{"compound": "amorphous form of InGaZnO4", "system": "O atom (bonded to 1 In and 2 Ga; 3.70 Å from the defect) at an O vacancy (charge +2; the missing O was bonded to 3 In and 1 Zn; nearest metals In at 2.2 Å, Zn at 2.3 Å, In at 2.4 Å, In at 2.6 Å and Ga at 3.1 Å)", "method": "r²SCAN", "remark": "such values missed their lab check; a learned potential made the glass", "quadrupole coupling C_Q of ¹⁷O [MHz]": 5.75, "field-gradient asymmetry η": 0.07}
{"compound": "initially bare α-quartz SiO2(0001), closed by siloxane bridges, after replacing 7.0 O per nm² by 2 Cl each", "system": "reaction O(surface) + 2 HCl(g) → 2 Cl(surface) + H2O(g), 1.44 nm² cell", "method": "r2SCAN+rVV10", "remark": "not checked against measurements; a rebuilt layer, which a real surface needn't reach", "mean reaction energy (from zero up to this coverage) [eV]": 0.13, "mean reaction energy (from 4.9 per nm² up to this coverage) [eV]": 0.61}
{"compound": "splitting of the silicon–hydrogen bond of Si(GeH3)(SiH3)(OH)–H (a cluster mimicking SiGe) by the OH⁻ anion in water", "system": "associative pathway, 3 additional explicit waters, etchant concentration 1 mol/L", "method": "LC-ωPBE-D3(BJ)/SMD//B3LYP-D4", "remark": "this method missed its lab check", "Gibbs energy of the reactant complex relative to the separated reactants (25 °C) [kJ/mol]": -9.7, "Gibbs energy of the first transition state relative to the separated reactants (Si-O forms and H transfer, 25 °C) [kJ/mol]": 39.6, "Gibbs energy of the intermediate relative to the separated reactants (adduct, 25 °C) [kJ/mol]": 13.3, "Gibbs energy of the second transition state relative to the separated reactants (Si-H breaks and 2 H transfers, 25 °C) [kJ/mol]": 45.1, "Gibbs energy of the product complex relative to the separated reactants (25 °C) [kJ/mol]": -77.1}
{"compound": "SiO2 film on Si(001)", "system": "the stack's interface 1", "method": "HSE", "remark": "one small model of the interface; this method missed its lab check", "valence band offset (VBM of Si less that of amorphous SiO2) [eV]": 3.60, "conduction band offset (CBM of amorphous SiO2 less that of Si) [eV]": 2.75}